Calculated properties

ωB97M-V/SMD//B3LYP-D4 with no outer waters predicts that the aqueous species Si(C₄H₃O₆)(OH)₃²⁻ (trigonal bipyramidal, singlet, ligand bound by 1 alcohol O and 1 carboxyl O, protonated at alcohol O; ligand, in any protonation state: L-tartrate) has an intrinsic atomic orbital (IAO) charge of the Si atom of 1.87 e, an intrinsic atomic orbital charge on the L-tartrate ligand of -2.25 e, an IAO charge per coordinated OH group (avg.) of -0.54 e and a maximum hydrogen IAO charge of 0.405 e.